Computed values

ZrGeO4 (I41/a), neutral Ge vacancy, 24-atom cell by LDA (remark: doubtful) => net spin moment of the cell 4 μB, largest spin moment on one atom 0.649 μB